Simulation summary

## monoclinic YBi₃Mo₂O₁₂ (#15)
DFT (r2SCAN) results
hole effective mass at 2° from the c* axis: 2.3 m_0
effective mass of holes at 2° to the a-axis: 4.1 m_0
hole mass along the b-axis: 22 m_0

## SrCrTi(PO4)3 (R3c)
r2SCAN+U results
largest sphere-integrated spin magnetic moment: 2.40 Bohr magnetons
mean spin-splitting energy over the uppermost 1 eV of the occupied bands: 0.004 eV
avg. spin splitting (CBM to CBM + 1 eV): 0.002 eV
ΔE (lowest non-altermagnetic order minus lowest altermagnetic order): 0.7 meV per magnetic atom